Calculated properties

r2SCAN+rVV10 predicts that VInHg₄Rb₈Si₂Te₁₆ (P4̄2m, No. 111) has an atomic volume of 34.8 A^3/atom.